Calculated properties

Compound & Symmetry & System & Theory & Remark & Result \\
\hline
AcFBrI & - & sulfur atom occupying a fluorine lattice site in a sheet, 1 in 9 & r2SCAN+rVV10 & doubtful & VBM depth below vacuum 6.73 eV \\
LaCoNiAs2 & I-4m2 & (100) surface, 8.1 Å film & DFT-r2SCAN & doubtful & vacuum work function 3.98 eV \\
titanium vanadium germanide TiVGe & P4/nmm & (001) facet, 21.0 Å film & r2SCAN+D3(BJ) & - & electronic density of states near the Fermi level (within about 0.2 eV) 0.630 states/eV per atom; DOS spin polarization near E_F 22.06 %; max. atomic spin moment m_s 0.884 μ_B \\
Sc2PBi & R3m & neutral bismuth self-interstitial, 28-atom cell, from the pure elements & DFT-PBEsol & - & defect formation enthalpy ΔH_f 1.38 eV \\
Al2B3P4As & R3m & (11-20) facet, 6.9 Å film & DFT-r2SCAN & - & VBM depth below vacuum 5.60 eV \\
ZnGePAs & Cc & - & DFT-HSE06 & - & formation energy -0.26 eV per atom \\
Mg5Zn4 & I4/mmm & (100) surface, 8.7 Å film & BEEF-vdW & - & vacuum work function 3.64 eV \\
sodium tin bromide Na2SnBr4 & Cmmm & neutral bromine monovacancy (4-fold site), 28-atom cell & r2SCANh & - & calculated largest E_g near the Fermi energy 1.646 eV; calculated energy separation between the highest filled and lowest empty states 1.125 eV; total spin moment m_s of the cell 1 μ_B; max. atomic spin moment m_s 0.188 μ_B \\
PdAg4Sn & C2/m & - & DFT-PBEsol & - & calculated E_gap 0.00 eV \\
Cd2Be2STe3 & Pmm2 & - & DFT-HSE06 & - & calculated E_gap 1.91 eV \\
HfZr2O & C2 & - & MACE-MPA-0 (machine-learned potential) & - & polycrystalline shear modulus in the Voigt-Reuss-Hill approximation 65.40 GPa; E_VRH 172.2 GPa; highest phonon frequency at q = 0 for the cell used in the calculation 393.3 cm^-1; mixing enthalpy with respect to P6322 Zr3O and P6322 Hf3O 3.652 meV per atom; Poisson's ratio (Voigt–Reuss–Hill average) 0.317; polycrystalline longitudinal sound velocity 5.278 km/s \\
Mo3TaCN3 & P3m1 & neutral carbon monovacancy, 32-atom cell & DFT-r2SCAN & - & mean outward NN displacement Δr around the defect 0.030 Å; maximum host-atom displacement 0.078 Å \\
Ni-Cu-Al compound Ni5CuAl4 & P4/mmm & (101) facet, 11.3 Å film & optPBE-vdW & doubtful: it includes the strain energy of another functional's geometry & surface energy σ 2.19 J/m2 \\
anti-CdI2-type dititanium oxide & - & aluminum atom occupying a titanium lattice site, 1 in 18 & OFR2 & doubtful: it includes the strain energy of another functional's geometry & substitution energy 0.93 eV \\
ReCs2FBr5 & I4mm & - & DFT-r2SCAN & not the ground state & formation energy -1.61 eV per atom \\
lanthanum yttrium silicide La3YSi4 & Amm2 & - & MACE-MPA-0 (machine-learned potential) & - & polycrystalline shear modulus in the Voigt-Reuss-Hill approximation 43.71 GPa; E_VRH 106.9 GPa; highest phonon frequency at q = 0 for the cell used in the calculation 301.7 cm^-1; mixing enthalpy with respect to Cmcm LaSi and Cmcm YSi 18.00 meV per atom; Poisson's ratio (Voigt–Reuss–Hill average) 0.223; polycrystalline longitudinal sound velocity 4.860 km/s \\